formula & symmetry & theory & remark & energy of mixing from TiAl4 and TaAl4 in the R-3m structure [meV/atom] \\
\hline
TaTiAl₈ & P2/m & DFT-PBEsol & doubtful: it includes the strain energy of another functional's geometry & -2.712 \\